Simulation summary

| formula | system | functional | remark | tantalum 4f7/2 core-electron binding energy shift (ΔCEBE) from the same level in the substrate [eV] | initial-state contribution to the Ta 4f7/2 core-level shift relative to the substrate peak [eV] | final-state term of ΔE_B(Ta 4f7/2) relative to the substrate peak [eV] |
|---|---|---|---|---|---|---|
| bare, distorted (100) surface of cubic TaN | surface Ta atom (bonded to 5 N, and to O of the adsorbate; 0.7 Å below the adsorbate-free surface's top heavy atom; one of 2 alike) beside intact adsorbed acetylacetone (enol), adsorbed at a surface density of 0.65 × 10¹⁴ per cm² | r²SCAN ΔSCF on r²SCAN+rVV10 geometries | its lab check passed, but had no case like this; the thin slab distorts; the surface is metastable, as it has a lower form; the slab is probably too thin, so it may be 0.4 eV off; at best metastable, as a reacted form is lower | 0.10 | 0.02 | 0.08 |